Calculated properties

[r²SCAN] InGaZnO4 quenched into the amorphous state at 270 K ps⁻¹, H atom (neighbours Ga at 1.64 Å (which has 3 O), Zn at 1.77 Å (3 O); nearest O at 2.69 and 2.74 Å) at an O vacancy holding two H (charge +2; as one H on metal and a hydroxyl; the missing O was bonded to 2 Ga and 1 Zn; nearest metals Ga at 1.8 Å, Zn at 1.9 Å, Ga at 2.4 Å, In at 2.8 Å and Zn at 3.6 Å) (remark: such values missed their lab check, which had only other elements; a learned potential made the glass; includes a lasting rearrangement of the glass): electric quadrupole coupling constant C_Q of the ²H nucleus = 0.072 MHz, EFG tensor asymmetry = 0.32